First-principles data

ThCuCsTe3 in Cmcm, No. 63 by HSE06 => calculated least direct gap 1.81 eV
niobium subnitride in I4_1/amd, No. 141 by r2SCAN => volume 13.3 Å³ per atom
diiron trioxide in C2/c, No. 15 by PBE => magnetic moment 0.00 μB per atom; vs lab value: Fe2O3 (γ (maghemite)): saturation moment per atom 0.478 μB (0 K)
AlBe4Cr in P3m1, No. 156 by PBEsol => formation energy -0.10 eV per atom
NiC4N3 in Fmmm, No. 69 by r2SCAN+rVV10 => static dielectric constant 6.2
TlRu2O8P in C2, No. 5 by r2SCAN => volume 13.4 Å³ per atom
FeMnRbF6 in P4/nmm, No. 129 by r2SCAN+U => volume 15.1 Å³ per atom
ScAgS2 in R-3m, No. 166 by r2SCAN => calculated least direct gap 2.14 eV